Simulation summary

Q: What does DFT (PBEsol) give for Zr$_2$FeN [P6$_3$/mmc]?
A: The modulus of rigidity is 80 GPa and the Young's modulus is 208 GPa.

Q: What does r2SCAN meta-GGA give for NaMgScWO$_6$ [R3]?
A: The modulus of rigidity is 69 GPa and the Young's modulus is 177 GPa.